Computed values

α-aluminum oxide, complex of a Cl dopant on an O site and a Ge dopant on an Al site, charge +1, spin 1/2, about C1 symmetry, nucleus: Cl with 3 Al at 2.12 to 2.25 Å and 1 Ge at 2.38 Å, part of the defect, 2.38 Å from the atom with the most spin by hybrid DFT (HSE06) (remark: this charge is never the stable one; the isotropic part lacks core polarization; in a test radical the isotropic part was over 25% off the all-electron value) => ³⁵Cl isotropic hyperfine coupling constant 38.6 MHz, A_aniso(³⁵Cl) (A∥ = A_iso + 2A_aniso) 10.2 MHz
bare W(110), In atom (bonded to 4 W of the surface) of reacted InCl3 (split into In (on W) and 3 × Cl (on W)), coverage 0.88 per nm² by PBEsol ΔSCF on r²SCAN+rVV10 geometries (remark: its lab check passed, but had no case like this; its calibration, in a metal, may not carry over; other products may be lower) => In 3d5/2 core-level binding energy relative to E_F (calibrated against one experimental peak) 443.27 eV
clean (101̄0)-oriented AlN surface, Cl atom (in Cl2HSi; bonded to Si, and to Al of the surface) of reacted SiHCl3 (split into Cl2HSi (on Al and N) and Cl (on Al)), adsorbate coverage of 1.08 per nm² by HSE06 ΔSCF on r²SCAN+rVV10 geometries (remark: not checked against measurements; other products may be lower) => Cl 2p3/2 binding energy minus that of Cl bonded to Si in gaseous SiHCl₃ -1.39 eV
monoclinic hafnia, complex of a Mg dopant on a Hf site and a Sc dopant on a Hf site, charge 0, spin 1/2, about C1 symmetry, nucleus: Hf with 7 O at 2.03 to 2.30 Å, 2.3 Å from the atom with the most spin by DD-PBE0 on HSE06 geometries => Voronoi atomic spin population ρ -0.001 electrons
melt-quenched amorphous InGaZnO₄ (quench rate 3 K/ps), O atom (bonded to 2 Ga and 1 Zn at 1.86 to 1.93 Å), defect-free, melt-quenched sample 6 by LAK on r²SCAN geometries (remark: such values missed their lab check; a learned potential made the glass) => oxygen-17 quadrupolar coupling C_Q 4.90 MHz
hexagonal lanthana (#164), Cu dopant on a La site, charge -1, spin 1/2, about Cs symmetry, nucleus: La with 7 O at 2.33 to 2.95 Å, 4.01 Å from the atom with the most spin by hybrid DFT (HSE06) (remark: hardly checked against measurements for such a metal; the isotropic part lacks core polarization) => A_iso(¹³⁹La) 5.46 MHz, anisotropic HF constant b of ¹³⁹La (defined by A∥ = a + 2b) 1.78 MHz
HfO2 on Si(001), Hf atom (bonded to 5 O at 1.96 to 2.15 Å; 3.7 Å from the defect's centre; 2.3 Å into the amorphous HfO2 from the interface) at a Si vacancy (charge 0; 0.4 Å into the Si from the interface) in a stack by hybrid DFT (HSE06) (remark: one small model of the interface) => ground-state intrinsic atomic orbital (IAO) charge on the hafnium atom 1.54 e
otherwise H-terminated Si(111), reaction Si3H8(g) → SiH(SiH3)2* + H* (dissociative adsorption) at two neighbouring top atoms (bare Si and bare Si), 1.15 nm² supercell by r²SCAN+rVV10 (remark: this method missed its lab check on barriers; a lower path may exist) => activation barrier relative to the adsorbed state 0.12 eV, saddle-point energy relative to the separated reactants -0.27 eV, energy barrier of the reverse step 2.43 eV, max(E_j − E_i) over all states i and later states j of the reaction path 0.12 eV
near-interface Si dangling-bond defect backed by one N and two C at nitrided SiO₂ on 4H-SiC(112̄0), 0.6 Å into the 4H-SiC from interface 1, total charge 0, reaction: Si• + H2O → Si-OH + H by LC-ωPBE (remark: one path at one site in one model; the bonds that change differ from those named; not checked against measurements) => energy of the reaction-path end point relative to the neutral dangling bond and H₂O at infinite separation -0.12 eV
the reaction Ir(C2H4)2(acac)(g) → Ir(s) + 13/4 C2H4(g) + 2 CO(g) + 1/2 CH4(g), acac: acetylacetonate by ωB97M(2) with measured sublimation enthalpies (remark: the same calculation in ωB97M-V missed its lab check) => reaction enthalpy at 298 K 2.25 eV
N vacancy with added H near the Al₂O₃/GaN(0001) interface, d = 0.9 Å into GaN, interface 2: N-polar GaN(0001̄)/Al₂O₃ by DFT (r2SCAN) (remark: one site in one model; shallow levels aren't counted; the passivant doesn't stay bonded at the defect) => energetically favoured charge state with E_F at the top of the GaN valence band 4 e, equilibrium charge state with E_F at the conduction band edge of GaN 0.00 e
Mo(110) slab with a p(2×1) array of O adatoms in threefold-coordinated hollows (½ monolayer), surface Mo atom (bonded to O and 10 Mo, and to Cl of the adsorbate; 1.1 Å below the adsorbate-free surface's top heavy atom; one of 2 alike) beside the adsorbed product of the step MoO2Cl2 → MoO2Cl* + Cl*, adsorbate coverage of 0.89 per nm² by r²SCAN+rVV10 (remark: the product may have lower forms) => bond distance R(Mo–O) 2.08 Å, smallest bond length d(Mo–Mo) 2.62 Å, upper end of the Mo–Mo bond-length range 3.20 Å, Mo(surface)-Cl(adsorbate) bond distance 2.64 Å
gaseous Al(acac)3, name: tris(acetylacetonato)aluminium by binary-encounter-Bethe (BEB) theory on Hartree-Fock orbitals with an ωB97M-V threshold (remark: this method missed its lab check) => maximum total EI cross section 44.4 Å²
interstitial Rh in amorphous ZrO₂, +1 charge state, Fermi level at the middle of the gap, averaged over supercells using the most stable site in each by HSE06 on r²SCAN geometries (remark: not checked against measurements; a learned potential made the glass) => solution energy relative to a free Rh atom -3.39 eV
EtOH adsorbed on β-Si3N4(0001) with 6.0 Si-H and 6.0 NH per nm², molecular adsorption, coverage 0.67 nm⁻² by r²SCAN+rVV10 => deformation energy of the surface 0.15 eV, energy cost of distorting the adsorbate from its free geometry to its adsorbed geometry 0.01 eV, ΔE_int of the deformed adsorbate and slab -0.70 eV, nonlocal correlation contribution to the adsorption energy (dispersion) -0.22 eV
a-In–Ga–Zn–O with cation ratio In:Ga:Zn = 1:2:1, In atom (with a share of the trapped electrons; neighbours O at 2.07, 2.16 and 2.23 Å; nearest metal Ga at 2.64 Å; 1.25 Å from the defect) at an O vacancy (charge 0; the missing O was bonded to 1 In, 1 Ga and 1 Zn; nearest metals In at 1.3 Å, Ga at 1.7 Å, Zn at 3.2 Å, In at 3.4 Å and Zn at 3.5 Å) by DFT (r2SCAN) (remark: such values missed their lab check, which had only other elements; a learned potential made the glass; includes a lasting rearrangement of the glass) => ¹¹⁵In quadrupole coupling C_Q (eQV_zz/h) -396 MHz, EFG asymmetry parameter η 0.76
(101̄0) face of GaN with one F adsorbed on each topmost Ga site and one H on each topmost N site, etch step *GaF + *NH + HCl(g) → *GaF-Cl + *NH-H (HCl splitting its H-Cl bond over GaF and NH), cell area 0.99 nm² by r²SCAN+rVV10 => highest occupied level of the slab relative to the vacuum level before reaction -8.09 eV, LUMO level of the slab before the etch step (E_vac = 0) -5.20 eV, Δμ_z per cell (TS − initial surface, z pointing out of the surface) -0.07 e Å
O-site F dopant in amorphous InGaZnO (In/Ga/Zn = 5/1/3), averaged over sites by HSE06 (relaxed in HSE06) (remark: a learned potential made the glass; not checked against measurements; the sites that gave a value needn't be typical; some of the neutral vacancies are shallow in r2SCAN, and may ionise in a larger cell) => Fermi level, counted upwards from the conduction band minimum, at which the ion takes two electrons and parts into a neutral O vacancy and a distant ion (charge +1) 0.88 eV
normal Si–O bond near the interface of SiO₂ on Si₀.₅Ge₀.₅(001) with its lattice strained to that of Si, 0.6 Å into the Si0.5Ge0.5 from interface 1, total charge 0, reaction: Si-O + NH3 → Si-NH2 + H-O by r²SCAN+rVV10 (remark: one path at one site in one model; the bonds that change differ from those named; more than one step, with one saddle converged; not checked against measurements) => forward energy barrier 1.77 eV, E_TS − E_FS 0.26 eV
titanium disilicide (#70), Ir dopant on a Ti site, chemical potentials bounded by the elemental phases or spontaneous vacancy formation, competing compounds not considered by RPBE on r²SCAN geometries (remark: not checked against measurements) => defect formation energy of dissolved Ir, Ti-rich chemical potentials, bulk Ir reference 0.68 eV, defect formation energy of dissolved Ir, Si-rich chemical potentials, bulk Ir reference -0.87 eV
orthorhombic-phase Hf₀.₅Zr₀.₅O₂ layer contacted on both sides by W(001), with oxygen added at 6.0 atoms nm⁻², Hf atom (bonded to 6 O at 2.01 to 2.20 Å and 1 H at 2.30 Å; bonded to the added H; 3.0 Å into the orthorhombic Hf0.5Zr0.5O2 from the electrode's outer plane that the polarization points away from) at interstitial H (0.9 Å outside the electrode's outer plane that the polarization points away from) in a stack by r²SCAN ΔSCF (remark: atoms' shifts narrowly missed their lab check; one small model of the interface; the stack has a lower, rebuilt form; the frozen core made Hf's shifts 21% too large in test molecules) => Hf 4f core-level shift relative to the same atom in the defect-free structure -0.01 eV
aqueous cleavage of the Ge-Ge bond of GeH2-Ge on an edge of a ten-atom cage cut from germanium and capped with H, as on a (100) face (a cluster model of germanium) by HF2⁻, 3 extra explicit H2O, [etchant] = 1 M, direct route, no adduct by ωB97M-V/C-PCM//B3LYP-D4 (remark: this method missed its lab check; rough, as its top isn't a saddle; ωB97M-V's barriers for Ge and SiGe are far above those from measured etch rates) => Gibbs energy of activation at 25 °C taken as the largest increase from the reactants or any preceding minimum 139.9 kJ mol⁻¹, base-10 logarithm of the per-bond Eyring rate in s⁻¹ at 25 °C and an etchant concentration of 1 mol L⁻¹ -11.7
gallium zinc oxide (amorphous, 1 Ga per 5 Zn), nearest metal to an H on metal at an O vacancy holding one H (charge +1) by LAK ΔSCF on r²SCAN geometries (remark: not checked against measurements; a learned potential made the glass; some sites include a lasting rearrangement of the glass) => Ga 2p XPS BE shift variability between sites where the probed atom is Ga (1 SD, n = 10) 0.33 eV, Zn 2p XPS BE shift variability between sites where the probed atom is Zn (1 SD, n = 12) 0.27 eV
YAl₃N₄ (#8), Ag dopant on an Y site, atomically ordered alloy by DFT (r2SCAN) => net atomic charge of Ag from Bader analysis, defect charge state +2 0.26 e, net atomic charge of Ag from Bader analysis, defect charge state 0 0.60 e, net atomic charge of Ag from Bader analysis, defect charge state -1 0.47 e, net atomic charge of Ag from Bader analysis, defect charge state -2 0.29 e
Ni(CH₃N(CH₂)CH₂CH₂N(CH₃)CH₃) on the Al-terminated Ni₂Al₃(101̄1) surface by RPBE//rev-vdW-DF2 (remark: the same calculation in rev-vdW-DF2 missed its lab check) => formation energy taking Ni(s), CH₄(g), NH₃(g) and H₂(g) as the reference states 6.61 eV
solid Cr(tBu-dad)2, molecular crystal, space group P1̄, Z = 4 in the primitive cell by r²SCAN+rVV10//rev-vdW-DF2 (remark: the same calculation in rev-vdW-DF2 missed its lab check on differences between like compounds) => static sublimation energy without vibrational contributions 132.4 kJ mol⁻¹, estimated sublimation enthalpy ΔH_sub at 298 K (static ΔE_sub − 2RT) 127.5 kJ mol⁻¹
the reaction SiH4* → SiH3* + H* on Ru(0001) precovered with 6.9 Cl per nm², 1.02 nm² cell by harmonic transition-state theory on r²SCAN+rVV10//rev-vdW-DF2 (remark: the same calculation in rev-vdW-DF2 missed its lab check on clean surfaces' barriers; any barrier to entering the layer is left out) => log10 of the probability of reaction per impinging gas molecule at 300 °C, provided the layer does not block it 0.0
amorphous SiO₂ with 4.1 OH/nm², band of the C-C stretch of CH2 bonded to C and Si (mixed with the C-C stretch of CH3 bonded to C; rock of CH3 bonded to C; one mode per cell) at the reacting site before the step O-H* + O-Si(nPr)Cl2* → (O)2Si(nPr)Cl* + HCl (earlier: Si(nPr)Cl3 binds at O-H and loses Cl as HCl), 1.5 nm² surface cell by rev-vdW-DF2 (remark: such values missed their lab check in r2SCAN+rVV10; one small patch, and a learned potential made the glass) => ν̃_harm 888 cm-1
amorphous Ga-Zn oxide (Ga:Zn = 5:1), Ga atom (neighbours O at 1.91, 1.92, 1.92, 1.94 and 2.07 Å; nearest metal Ga at 2.78 Å), defect-free, quenched sample 6 by DFT (r2SCAN) (remark: not checked against measurements; a learned potential made the glass) => Ga 1s binding energy shift in the initial-state approximation, relative to the Ga mean in the pristine film -0.05 eV
CuAu-I ordered In₀.₅Ga₀.₅As (#115), complex of a C dopant on an As site and a Sn dopant on an In site, In and Ga in alternate (001) planes (the real alloy is mostly random), charge 0, atom: C with 2 Ga at 2.07 Å, 1 Sn at 2.21 Å and 1 In at 2.29 Å, part of the defect by PBEsol ΔSCF on r²SCAN geometries (remark: such values missed their lab check; one k-point can split like atoms by about 0.3 eV) => C 1s XPS chemical shift vs. C on the As site (q = -1) 0.57 eV
a-Nb₂O₅, one H2O molecule, at one cell's bottleneck, in a ring of 5 Nb and 5 O atoms, centred 1.65 Å from the nearest atom of the undisturbed glass, closest contact H to O 2.17 Å, at the transition state by r²SCAN+rVV10 (remark: a learned potential made the glass; bonds of the glass change; for the intact gas, which may also react with the glass; one of the path's saddles is unconfirmed, so the barrier may be too low; a lower path may be missing) => Bader charge q_mol of the molecule 0.07 e, r_max (longest bond in the molecule) 0.976 Å, maximum atomic displacement of the glass 1.17 Å, energy cost of deforming the glass 1.36 eV, strain energy still stored in the matrix after removal of the gas species 0.09 eV
a-In–Ga–Zn–O with cation ratio In:Ga:Zn = 1:3:2, Ga atom (bonded to 4 O; 3.67 Å from the defect) at an O vacancy holding one H (charge +1; as H on metal; the missing O was bonded to 2 Ga and 1 Zn; nearest metals Ga at 1.8 Å, Ga at 1.9 Å, Zn at 2.2 Å, Ga at 2.9 Å and Zn at 3.4 Å) by DFT (r2SCAN) (remark: not checked against measurements; a learned potential made the glass; without the cell's charged background, about 0.2 eV higher per unit of positive charge; with the core hole its sign may differ) => Ga 1s binding energy shift in the initial-state approximation, relative to the Ga mean in the pristine film 0.17 eV, initial-state Ga 1s core-level binding energy shift relative to the same atom in the defect-free structure 0.08 eV